Computed values

crystal  space group  system  theory  remark  vacuum work function [eV]
HgSnBi2  Fm-3m, cubic  (110)-oriented surface, 13.5 Å film  DFT (PBEsol)  -  4.07
Ni2AgIn2  -  slab model of the (0001) surface, about 10 Å thick (on the ordered crystal's own axes), with Bi for the outermost In  DFT (LDA)  -  4.19
LaPt3Al2  Cmcm, orthorhombic  (110)-oriented surface, 6.3 Å film  SCAN+rVV10  -  3.93
Ag3Al  C2/c, monoclinic  (001)-oriented surface, 9.4 Å film  DFT (r2SCAN)  -  4.56
WPt3Cu2  P4/mmm  (110) surface, 5.9 Å film  DFT (LDA)  -  5.23
VNiGe  Pnma, orthorhombic  (001)-oriented surface, 10.5 Å film  hybrid DFT (HSE06)  -  4.50
ErZn  -  slab model of the (110) surface, about 7 Å thick, with La for the outermost Er  DFT (r2SCAN)  -  3.04
hexagonal Laves phase NbCr2  -  (10-10)-oriented surface, 12.6 Å film  DFT (PBEsol)  -  4.27
PdZn3  Pm-3m, cubic  (111)-oriented surface, 6.6 Å film  OFR2  -  4.67
Fe2CoNi3  P-3m1, trigonal  (11-20)-oriented surface, 3.7 Å film  HSEsol  doubtful: the cells may be in different spin or electronic states, so their differences needn't come from the stated change  4.01
Pd2AgCu3  -  slab model of the (101) surface, about 8 Å thick ({310} on the underlying cubic axes), with Ni for the outermost Cu  HISS  -  4.28
YAg2In  -  slab model of the (110) surface, about 10 Å thick, with Cu for the outermost Ag  hybrid DFT (HSE06)  -  3.50